When Cr3Pt3Ti2 (Pmmm) (double counting: fixed, bands: r2scan, kelvin: 600) is calculated with r2SCAN+DMFT at 600 K with a fixed double counting, paramagnetic, the band gap of the paramagnetic state from DMFT is 0.0 eV, the local magnetic moment at long times in dynamical mean-field theory is 2.65 Bohr magnetons and the DMFT local moment μ_loc (instantaneous) is 3.147 Bohr magnetons.
When GeSiTi (C2/c) is calculated with r2SCAN+DMFT at 600 K with a fixed double counting, paramagnetic, the band gap of the paramagnetic state from DMFT is 0.0 eV, the m*/m_band (DMFT) is 1.11, the DMFT Sommerfeld coefficient per mole of formula units is 2.6 mJ/(mol K²), the largest equal-time local moment ⟨m_z²⟩^(1/2) from dynamical mean-field theory (DMFT) is 1.61 Bohr magnetons and the largest dynamically screened local magnetic moment along a single axis in the paramagnetic phase (DMFT) is 0.10 Bohr magnetons.
We ran r2SCAN+DMFT at 600 K with a fixed double counting, paramagnetic on YNiAl5 (P4/mmm) and found that its band gap of the paramagnetic state from DMFT is 0.0 eV, its m*/m_band (DMFT) is 1.03, its DMFT Sommerfeld coefficient per mole of formula units is 4.2 mJ/(mol K²), its largest equal-time local moment ⟨m_z²⟩^(1/2) from dynamical mean-field theory (DMFT) is 0.93 Bohr magnetons and its largest dynamically screened local magnetic moment along a single axis in the paramagnetic phase (DMFT) is 0.00 Bohr magnetons.
When V7W2Mo2 (C2/m) is calculated with r2SCAN+DMFT at 600 K with a fixed double counting, paramagnetic, the band gap of the paramagnetic state from DMFT is 0.0 eV, the m*/m_band (DMFT) is 1.20, the DMFT Sommerfeld coefficient per mole of formula units is 34.9 mJ/(mol K²), the largest equal-time local moment ⟨m_z²⟩^(1/2) from dynamical mean-field theory (DMFT) is 1.87 Bohr magnetons and the largest dynamically screened local magnetic moment along a single axis in the paramagnetic phase (DMFT) is 0.30 Bohr magnetons.
When Co5Ga2Mn (I4/mmm) is calculated with PBEsol+DMFT at 600 K with a fixed double counting, paramagnetic, the band gap of the paramagnetic state from DMFT is 0.0 eV, the largest equal-time local moment ⟨m_z²⟩^(1/2) from dynamical mean-field theory (DMFT) is 3.55 Bohr magnetons and the largest dynamically screened local magnetic moment along a single axis in the paramagnetic phase (DMFT) is 3.34 Bohr magnetons.
We ran r2SCAN+DMFT at 600 K, paramagnetic on CoNa2Se2 (Ibam) (double counting: following, kelvin: 600) and found that its band gap of the paramagnetic state from DMFT is 3.0 eV, its largest dynamically screened local magnetic moment along a single axis in the paramagnetic phase (DMFT) is 2.79 Bohr magnetons and its largest equal-time local moment ⟨m_z²⟩^(1/2) from dynamical mean-field theory (DMFT) is 2.83 Bohr magnetons.
When AlFe5Mn2 (P4/mmm) (double counting: fixed, bands: pbesol, kelvin: 600) is calculated with PBEsol+DMFT at 600 K with a fixed double counting, paramagnetic, the band gap of the paramagnetic state from DMFT is 0.0 eV, the largest dynamically screened local magnetic moment along a single axis in the paramagnetic phase (DMFT) is 2.76 Bohr magnetons and the largest equal-time local moment ⟨m_z²⟩^(1/2) from dynamical mean-field theory (DMFT) is 3.12 Bohr magnetons.
When C3NTi4 (R-3m) is calculated with PBEsol+DMFT at 600 K with a fixed double counting, paramagnetic, the band gap of the paramagnetic state from DMFT is 0.0 eV, the m*/m_band (DMFT) is 1.09, the DMFT Sommerfeld coefficient per mole of formula units is 3.7 mJ/(mol K²), the DMFT local moment μ_loc (instantaneous) is 1.499 Bohr magnetons and the local magnetic moment at long times in dynamical mean-field theory is 0.00 Bohr magnetons.
When C2TiV2 (Immm) is calculated with r2SCAN+DMFT at 600 K with a fixed double counting, paramagnetic, the band gap of the paramagnetic state from DMFT is 0.0 eV, the m*/m_band (DMFT) is 1.18, the largest equal-time local moment ⟨m_z²⟩^(1/2) from dynamical mean-field theory (DMFT) is 1.74 Bohr magnetons and the largest dynamically screened local magnetic moment along a single axis in the paramagnetic phase (DMFT) is 0.07 Bohr magnetons.
We ran PBEsol+DMFT at 600 K with a fixed double counting, paramagnetic on AlFe8Nb3 (P3m1) and found that its band gap of the paramagnetic state from DMFT is 0.0 eV, its m*/m_band (DMFT) is 2.02, its DMFT Sommerfeld coefficient per mole of formula units is 98.8 mJ/(mol K²), its largest equal-time local moment ⟨m_z²⟩^(1/2) from dynamical mean-field theory (DMFT) is 2.01 Bohr magnetons and its largest dynamically screened local magnetic moment along a single axis in the paramagnetic phase (DMFT) is 0.91 Bohr magnetons.
We ran PBEsol+DMFT at 600 K with a fixed double counting, paramagnetic on SnTi3 (Pm-3m) and found that its band gap of the paramagnetic state from DMFT is 0.0 eV, its m*/m_band (DMFT) is 1.37, its DMFT Sommerfeld coefficient per mole of formula units is 18.7 mJ/(mol K²), its largest equal-time local moment ⟨m_z²⟩^(1/2) from dynamical mean-field theory (DMFT) is 1.70 Bohr magnetons and its largest dynamically screened local magnetic moment along a single axis in the paramagnetic phase (DMFT) is 0.39 Bohr magnetons.
We ran PBEsol+DMFT at 600 K with J = 0 eV and a fixed double counting, paramagnetic on NiRh2S4 (C2/m) (j: 0.0, double counting: fixed, bands: pbesol, kelvin: 600) and found that its band gap of the paramagnetic state from DMFT is 0.0 eV, its m*/m_band (DMFT) is 1.54, its DMFT Sommerfeld coefficient per mole of formula units is 16.3 mJ/(mol K²), its largest dynamically screened local magnetic moment along a single axis in the paramagnetic phase (DMFT) is 0.33 Bohr magnetons and its largest equal-time local moment ⟨m_z²⟩^(1/2) from dynamical mean-field theory (DMFT) is 1.14 Bohr magnetons.
We ran PBEsol+DMFT at 600 K with a fixed double counting, paramagnetic on Fe6Ge5 (C2/m) and found that its band gap of the paramagnetic state from DMFT is 0.0 eV, its m*/m_band (DMFT) is 2.83, its DMFT Sommerfeld coefficient per mole of formula units is 166.0 mJ/(mol K²), its largest equal-time local moment ⟨m_z²⟩^(1/2) from dynamical mean-field theory (DMFT) is 2.11 Bohr magnetons and its largest dynamically screened local magnetic moment along a single axis in the paramagnetic phase (DMFT) is 1.38 Bohr magnetons.
When CoNb3S6 (P6322) is calculated with PBEsol+DMFT at 600 K with a fixed double counting, paramagnetic, the band gap of the paramagnetic state from DMFT is 0.0 eV, the m*/m_band (DMFT) is 2.56, the DMFT Sommerfeld coefficient per mole of formula units is 44.3 mJ/(mol K²), the DMFT local moment μ_loc (instantaneous) is 1.761 Bohr magnetons and the local magnetic moment at long times in dynamical mean-field theory is 1.31 Bohr magnetons. Experiment gives it a band gap of 0 eV (metallic, no gap).
We ran PBEsol+DMFT at 600 K with a fixed double counting, paramagnetic on AlPt6Ti (Fm-3m) (double counting: fixed, bands: pbesol, kelvin: 600) and found that its band gap of the paramagnetic state from DMFT is 0.0 eV, its m*/m_band (DMFT) is 1.01, its DMFT Sommerfeld coefficient per mole of formula units is 9.4 mJ/(mol K²), its local magnetic moment at long times in dynamical mean-field theory is 0.04 Bohr magnetons and its DMFT local moment μ_loc (instantaneous) is 1.549 Bohr magnetons.
We ran PBEsol+DMFT at 600 K with a fixed double counting, paramagnetic on ScCoGe3 (Cmmm) and found that its band gap of the paramagnetic state from DMFT is 0.0 eV, its m*/m_band (DMFT) is 1.20, its DMFT Sommerfeld coefficient per mole of formula units is 7.6 mJ/(mol K²), its largest equal-time local moment ⟨m_z²⟩^(1/2) from dynamical mean-field theory (DMFT) is 1.33 Bohr magnetons and its largest dynamically screened local magnetic moment along a single axis in the paramagnetic phase (DMFT) is 0.10 Bohr magnetons.